Calculated properties

| compound | system | method | total spin population on the Al atoms [electrons] | total spin population on the Hf atoms [electrons] | total spin population on the N atoms [electrons] | total spin population on the Zn atoms [electrons] |
|---|---|---|---|---|---|---|
| aluminium nitride | Hf-Zn pair (Hf_Al–Zn_Al), Q = -1, S = 1/2, point group ~Cs | PBEsol on HSE06 geometries | 0.38 | 0.26 | 0.35 | 0.00 |